acetylacetone (enol) adsorbed on GaN(10-10), with one OH on each top Ga and one H on each top N (coverage 1.01 per nm², intact) was studied in r2SCAN+rVV10, where its shortest hydrogen bond (O-H···O, from the surface's H to the acceptor) equals 1.85 Å and its largest change in O-H bond length on adsorption equals -0.021 Å.